Calculated properties

r2SCAN run on Mg₂Ga₈Al (P4/mmm, tetragonal) finished: absorption of a small sphere in water (400 to 700 nm) = 4.5 μm²/μm³, absorption of a small sphere in water (700 to 1350 nm) = 1.4 μm²/μm³
r2SCAN run on CaMg₂Ga (Cmcm, orthorhombic) finished: interband ε2 (3 eV) = 6.9, interband ε2 (5 eV) = 3.2
r²SCAN+rVV10 run on Sr₂GaN (Pnma, orthorhombic) finished: states at the Fermi level = 0.36 per eV per atom
r²SCAN with spin–orbit coupling run on Ba₃LuYS₆ (R-3c, rhombohedral) finished: valence split off energy = 0.15 eV, valence spin splitting = 0.00 meV, valence spin splitting coefficient α = 0.00 eV Å, conduction spin splitting = 0.00 meV, conduction spin splitting coefficient α = 0.00 eV Å
r2SCAN run on CaMgAu (I4/mmm) finished: field gradient Vzz (Ca) = 0.27 ×10²¹ V/m², field gradient's asymmetry (Ca) = 0.00, quadrupole coupling size (Ca) = 0.268 MHz, highest NQR line (Ca) = 0.057 MHz, field gradient Vzz (Mg) = 1.09 ×10²¹ V/m², field gradient's asymmetry (Mg) = 0.51
r²SCAN+U run on Ba₂La₃Ti₂Nb₂O₁₅ (P-3c1, trigonal) finished: site moments (Ti) = 0.36 μB
r2SCAN run on Y6Pd2Au (Immm) finished: nearest neighbours (Pd–Pd) = 2.70 Å, nearest neighbours (Y–Pd) = 2.76 Å, nearest neighbours (Y–Au) = 3.06 Å
r2SCAN run on α-salt of tartar finished: field gradient Vzz (C) = 3.14 ×10²¹ V/m², field gradient's asymmetry (C) = 0.00, field gradient Vzz (O) = -12.0 ×10²¹ V/m², field gradient's asymmetry (O) = 0.97, quadrupole coupling size (O) = 7.43 MHz, highest NQR line (O) = 1.98 MHz